DFT results

Compound	System	Theory	Remark	Nuclear quadrupole coupling constant C_Q of ¹⁷O [MHz]
amorphous form of InGaZnO$_4$	O atom (bonded to 1 In, 1 Ga and 1 Zn; 3.20 Å from the defect) at interstitial H (charge -1; as a hydroxyl; nearest metals Zn at 2.4 Å, Ga at 2.4 Å, Zn at 2.7 Å, In at 3.1 Å and In at 3.3 Å)	HSE06 on r2SCAN geometries	such values missed their lab check; a learned potential made the glass; metals trap two of the electrons, and in HSE06 such forms are almost never as stable as charge +1; includes a lasting rearrangement of the glass	4.60